Computed values

1. RuCoNiSi6 (Imm2), (100) surface, 7.6 Å film: DFT (PBE) surface energy 1.45 J/m²
2. Mg4 S1 Se1 Te2 (Pmm2, #25): DFT (PBEsol) density 3.374 g/cm³, mean distance to the nearest neighbour 2.581 Å, lattice constant a 4.336 Å, lattice constant b 8.685 Å, lattice constant c 6.057 Å, mean distance from Mg to its 4 nearest neighbours 2.651 Å
3. (11-20)-oriented delta′-NbN surface (P6<sub>3</sub>/mmc, #194), 8.9 Å thick film: PET-OMat-S (machine-learned potential) surface energy 2.26 J/m²
4. (001)-oriented Na4 S4 Sn1 surface (P-42<sub>1</sub>c, #114), 7.0 Å thick film: WC electron affinity 3.59 eV